DFT results

Compound, Case, Theory, Remark, Quadrupole coupling C_Q of ¹⁷O [MHz]
low-density amorphous InGaZnO₄ (4.75 g/cm³), "O atom (bonded to 1 Ga and 2 Zn at 1.82 to 1.95 Å), pristine, quenched model 7", r2SCAN with semicore states, such values missed their lab check; a learned potential made the glass, 4.74